[PBEsol] MoPt8 (space group I4/mmm): formation energy = -0.2 eV/atom
[GAM] Sc2Pd4ZnIn (space group R-3m, no. 166) (remark: doubtful: it includes the strain energy of another functional's geometry): formation energy = -0.7 eV/atom
[r²SCAN] Fe5Ni3B4 (space group Amm2) (remark: doubtful: it includes the strain energy of another functional's geometry): formation energy = -0.2 eV/atom
[vdW-DF2] Ti6NbBi (space group Amm2, no. 38): formation energy = 0.1 eV/atom
[PET-OMat-S (machine-learned potential)] Hf2Ta3 (space group C2/m, no. 12): formation energy = 0.1 eV/atom
[PBEsol] Cu3PtCo4O8 (space group R-3m): formation energy = -0.9 eV/atom
[WC] Ni2HfGe2 (space group I4/mmm, no. 139) (remark: doubtful: it includes the strain energy of another functional's geometry): formation energy = -0.5 eV/atom
[PBEsol] Ru2Ir2Co5Pt (space group C2/m, no. 12): formation energy = 0.1 eV/atom